Computed values

Formula & Symmetry & Case & Method & Remark & Formation energy [eV atom⁻¹] & lab value \\
\hline
BaMnCu2 & P4/mmm & - & SevenNet-l3i5 (machine-learned potential) & - & 0.29 & - \\
Cs3ErBr6 & Fm-3m & - & SevenNet-l3i5 (machine-learned potential) & - & -1.94 & - \\
Sc$_{2}$InB$_{2}$N$_{5}$ & R-3m, rhombohedral & - & DFT-PBE & doubtful: it includes the strain energy of another functional's geometry & -0.01 & - \\
ScAlN$_{2}$ & P3m1, trigonal & - & PW91 & doubtful: it includes the strain energy of another functional's geometry & -1.50 & - \\
HfZrN2 & P4/mmm & - & DFT (LDA) & - & -2.20 & - \\
AlIn$_{5}$PAs$_{5}$ & Pm, monoclinic & - & revTPSS & doubtful: it includes the strain energy of another functional's geometry & -0.21 & - \\
PtCoSi$_{2}$ & Pmc2$_{1}$, orthorhombic & - & DFT-PBEsol & - & -0.70 & - \\
ScGaAl$_{2}$O$_{6}$ & R3, rhombohedral & - & DFT-PBEsol & - & -2.92 & - \\
Ta$_{2}$Mo$_{3}$Co$_{3}$ & Amm2, orthorhombic & - & WC & doubtful: it includes the strain energy of another functional's geometry & 0.16 & - \\
Sn$_{4}$GeSe$_{10}$ & P-3m1, trigonal & - & MACE-MPA-0+D3(BJ) (machine-learned potential) & - & -0.36 & - \\
Sr$_{2}$ZrPbO$_{6}$ & Amm2, orthorhombic & - & DFT-PBE & doubtful: it includes the strain energy of another functional's geometry & -2.43 & - \\
HfW2TiSi4 & Pm & - & DFT-PBE & doubtful: it includes the strain energy of another functional's geometry & -0.38 & - \\
In3Ga3As5Sb & Cm & - & PBE+D3 & doubtful: it includes the strain energy of another functional's geometry & -0.24 & - \\
In$_{4}$Al$_{2}$As$_{5}$Sb & P1, triclinic & - & PET-OMat-S+D3(BJ) (machine-learned potential) & - & -0.17 & - \\
Rh2Pt & R32 & - & DFT-PBEsol & - & 0.06 & - \\
GaSe & Fm-3m & - & PBE+D3(BJ) & - & -0.41 & GaSe (phase not stated): formation enthalpy -35 kcal/mol (298 K, combustion calorimetry) \\
WMoO$_{6}$ & P4cc, tetragonal & - & RPBE & doubtful: it includes the strain energy of another functional's geometry & -1.88 & - \\
SiPb & I-4m2, tetragonal & - & DFT-r2SCAN & doubtful: it includes the strain energy of another functional's geometry & 0.60 & - \\
PdAu$_{3}$Sn$_{2}$ & C2/m, monoclinic & - & WC & doubtful: it includes the strain energy of another functional's geometry & -0.14 & - \\
Zr$_{2}$SSe$_{3}$ & C2, monoclinic & - & LAK & doubtful: it includes the strain energy of another functional's geometry & -1.29 & - \\
YScInN$_{3}$ & P3m1, trigonal & - & DFT-PBEsol & - & -1.23 & - \\
TmDyFe8C2 & P6/mmm & - & DFT-PBE & - & -0.13 & - \\
Bi5SbSe4Te5 & P3m1 & - & SevenNet-0+D3(BJ) (machine-learned potential) & - & -0.30 & - \\
PtPdGa$_{2}$ & P4/mmm, tetragonal & - & AM05 & - & -0.57 & - \\
MgGeO$_{3}$ & C2/m, monoclinic & - & DFT-PBEsol & - & -2.16 & MgGeO3 (phase not stated): formation enthalpy -1208.3 kJ/mol (298 K) \\
TaRu$_{2}$Al & P4/mmm, tetragonal & - & DFT-r2SCAN & - & -0.75 & - \\
Ga4PAs3 & P3m1 & - & SevenNet-0 (machine-learned potential) & - & -0.36 & - \\
ZnIn$_{2}$S$_{4}$ & I-4, tetragonal & - & PET-OMAD-S (machine-learned potential) & - & -0.64 & - \\
Li7TaS6 & R3 & - & DFT (LDA) & - & -1.33 & - \\
ScInTiSiO₇ & P1 & - & MACE-MPA-0 (machine-learned potential) & - & -2.92 & - \\
SnSi$_{3}$O$_{8}$ & C2/m, monoclinic & Cm ordered phase & r2SCAN+D3(BJ) & doubtful: it includes the strain energy of another functional's geometry & -2.63 & - \\
tetragonal PbTiO3 & P4mm & - & WC & doubtful: it includes the strain energy of another functional's geometry & -2.38 & formation enthalpy -1198.7 kJ/mol (macedonite, 298.15 K) \\